Simulation summary

PBEsol gives LuCu5 in F-43m (+2% biaxial strain in the (001) plane, other dimensions held) a mean nearest-neighbor separation of 2.583 Å, a shortest Cu–neighbor distance in the first coordination shell of 2.440 Å and a maximum distance from Cu to its first-shell neighbors of 3.024 Å.
PBEsol predicts that a sheet of Mn2VSbTe5 (+3% biaxial strain in its plane) has a mean nearest-neighbor separation of 2.836 Å, a vertical distance between the top and bottom atoms of 13.05 Å, a shortest Sb–neighbor distance in the first coordination shell of 2.949 Å and a maximum distance from Sb to its first-shell neighbors of 3.169 Å.